{"formula": "monoclinic HfO2", "sg": "P21/c", "case": "vacancy–N complex (V_O–N_O), ground-state structure at each charge state q", "xc": "HSE06", "remark": "the supercell may bias an open shell's anisotropy; not checked against measurements", "slope of the formation energy with tensile biaxial strain in the (001) plane (charge 0) [meV/%]": 5, "slope of the formation energy with tensile strain under uniaxial stress along [100] (charge 0) [meV/%]": -6}
{"formula": "monoclinic InGaZnO4", "sg": "P2/m", "case": "substitutional Li on the Zn site (Li_Zn), ordered-cation model, ground-state structure for each q", "xc": "DD-r2SCAN", "remark": "the supercell may bias an open shell's anisotropy; not checked against measurements", "slope of the formation energy with tensile biaxial strain in the (001) plane (charge 0) [meV/%]": 27, "slope of the formation energy with tensile strain under uniaxial stress along [100] (charge 0) [meV/%]": -3}
{"formula": "α-Al2O3", "sg": "R-3c", "case": "vacancy of Al next to a vacancy of O, in its lowest form at each charge", "xc": "HSE06", "remark": "the supercell may bias an open shell's anisotropy; not checked against measurements", "slope of the formation energy with tensile biaxial strain in the (001) plane (charge 0) [meV/%]": -78, "slope of the formation energy with tensile strain under uniaxial stress along [100] (charge 0, minimum over orientations) [meV/%]": -76, "slope of the formation energy with tensile strain under uniaxial stress along [100] (charge 0, maximum over orientations) [meV/%]": 17}